DFT results

The reaction Ru(tmm)(CO)3 → C7H5O3Ru* + H* (by C-H scission; Ru(tmm)(CO)3 = tricarbonyl(trimethylenemethane)ruthenium) at a full inhibitor layer of aniline (bound by aniline → C6H6N* + ½ H2; 2.0 per nm²) on clean (110) facet of W (1.48 nm² cell) was studied in r2SCAN+rVV10 (remark: not checked against measurements), where its transition-state energy relative to the separated reactants equals -1.34 eV, its surface reaction barrier starting from the adsorbed state equals 3.63 eV and its inhibitor-induced shift in transition-state energy (inhibited minus uninhibited surface, each at its best site) equals 4.44 eV.